Computed values

Formula; Space group; System; Method; Remark; Result; measured
Bi₂Po₂Se; No. 166; -; HSE06+D3(BJ); -; "theoretical width of the largest electronic gap close to EF 0.265 eV; theoretical highest occupied to lowest unoccupied eigenvalue gap 0.265 eV"; -
Cd₂S₅SeZn₄; No. 8; -; TM; -; "theoretical width of the largest electronic gap close to EF 1.367 eV; theoretical highest occupied to lowest unoccupied eigenvalue gap 1.367 eV"; -
AsF₆NaRb₂; No. 225; neutral point defect Na_Rb, 40-atom cell; sX-LDA; -; "theoretical width of the largest electronic gap close to EF 5.875 eV; theoretical highest occupied to lowest unoccupied eigenvalue gap 5.875 eV"; -
CsKZnSn; Ama2; neutral Zn vacancy, 32-atom cell; r2SCAN; -; "theoretical width of the largest electronic gap close to EF 0.315 eV; theoretical highest occupied to lowest unoccupied eigenvalue gap 0.315 eV"; -
Br₃Mo; No. 59; neutral point defect Cuᵢ, 32-atom cell; r²SCAN+rVV10; -; "theoretical width of the largest electronic gap close to EF 1.619 eV; theoretical highest occupied to lowest unoccupied eigenvalue gap 0.000 eV"; -
diamond cubic Si; Fd-3m; Mo substituting for Si, 1 in 54; HSE06; -; "theoretical width of the largest electronic gap close to EF 1.352 eV; theoretical highest occupied to lowest unoccupied eigenvalue gap 1.352 eV; total magnetic moment per cell 2 μ_B; highest spin magnetic moment among all atomic sites 1.201 μ_B"; undoped Si (adamantine, Fd-3m): band gap = 1.12 eV (300 K)
SrMgSe2; R-3m; La substituting for Sr, 1 in 7; PBEsol; -; "theoretical width of the largest electronic gap close to EF 1.929 eV; theoretical highest occupied to lowest unoccupied eigenvalue gap 0.000 eV"; -
Al5As3Se3; Pm; neutral As interstitial, 33-atom cell; WC; -; "theoretical width of the largest electronic gap close to EF 0.512 eV; theoretical highest occupied to lowest unoccupied eigenvalue gap 0.046 eV"; -
ordered Mg₀.₅Cd₀.₅Se; No. 8; -; PBEsol+D3(BJ); -; "theoretical width of the largest electronic gap close to EF 1.371 eV; theoretical highest occupied to lowest unoccupied eigenvalue gap 1.371 eV"; -
B-Nb₂O₅; -; point defect Y_Nb, 12.5% Y; HSE06; doubtful: the cells may be in different spin or electronic states, so their differences needn't come from the stated change; "theoretical width of the largest electronic gap close to EF 1.633 eV; theoretical highest occupied to lowest unoccupied eigenvalue gap 0.507 eV"; Nb2O5 (phase not stated): band gap = 3.4 eV (n-type)
AlMg₄O₈Ta; No. 216; point defect W_Ta, 1 in 4; r²SCANh; doubtful: the run may have ended in a false, metastable or unconverged electronic or spin state; "theoretical width of the largest electronic gap close to EF 3.654 eV; theoretical highest occupied to lowest unoccupied eigenvalue gap 0.000 eV"; -
In5Ga3P8; Cm; neutral In vacancy (site 3 of 5), 32-atom cell; r2SCAN; -; "theoretical width of the largest electronic gap close to EF 1.092 eV; theoretical highest occupied to lowest unoccupied eigenvalue gap 0.000 eV"; -
cubic BaZrO3; Pm-3m; Mg substituting for Ba, 1 in 8; evGW0@r²SCAN; -; "theoretical width of the largest electronic gap close to EF 5.056 eV; theoretical highest occupied to lowest unoccupied eigenvalue gap 5.056 eV"; undoped BaZrO3 (cubic perovskite, Pm-3m): band gap = 5.3 eV
Cl₆KNaSn₂; No. 146; neutral point defect Snᵢ, 30-atom cell; PBEsol; -; "theoretical width of the largest electronic gap close to EF 1.383 eV; theoretical highest occupied to lowest unoccupied eigenvalue gap 1.383 eV"; -
CaRuO4; I41; neutral Ca vacancy, 24-atom cell; HSE06; -; "theoretical width of the largest electronic gap close to EF 0.637 eV; theoretical highest occupied to lowest unoccupied eigenvalue gap 0.189 eV; total magnetic moment per cell 0.000 μ_B; highest spin magnetic moment among all atomic sites 1.102 μ_B"; -
CsO₈S₂V; No. 147; neutral point defect Csᵢ, 36-atom cell; HISS; doubtful; theoretical width of the largest electronic gap close to EF 3.080 eV; -